First-principles data

DFT-HSE06 run on Cd4SnSe5 (space group I4/mmm), +2% uniaxial strain along [110], other dimensions held finished: theoretical E_g = 0.0 eV
MS0 run on AgRhSe2 (space group R-3m) (remark: doubtful: the gap is so narrow that the bands may be crossed or inverted) finished: theoretical E_g = 0.1 eV